First-principles data

crystal	symmetry	system	theory	result
AuPdTi	I4mm	(110) in-plane biaxial strain of -0.5%	DFT (r2SCAN)	strain perpendicular to the (110) plane 0.331 %
TaGeAs	I4mm	-	DFT (PBEsol)	lowest q = 0 optical phonon frequency ν_opt (minus sign if imaginary) 163.3 cm-1
CuInMgY	F-43m	-	DFT (PBEsol)	electron-phonon resistivity at 300 K 17.8 μΩ cm
HfK2MgTe4	I-42m	-	WC	computed minimum vertical band gap 1.742 eV
MoTa10W	C2/m	(001) in-plane biaxial strain of +1.5%	hybrid DFT (HSE06)	mean density of states in a window of roughly ±0.4 eV centred on EF 0.901 states/eV per atom; strain energy per atom 5.840 meV atom⁻¹; mean biaxial stress (tension positive) 3.155 GPa
TiHf4AlC2	P-6m2	-	DFT (PBEsol)	atomic volume 16.3 A^3/atom
PtRhRuV	Pmmm	-	DFT (r2SCAN)	atomic volume 13.8 A^3/atom
C4HgMgN4S4	I-4	in the CdHgC4N4S4 lattice	r2SCAN+SOC	computed minimum vertical band gap 2.996 eV